DFT results

crystal  symmetry  system  method  volume [Å³ per atom]
YLuAg2Te4  P-3m1  periodic 1/1 multilayer  PET-OMat-S (machine-learned potential)  29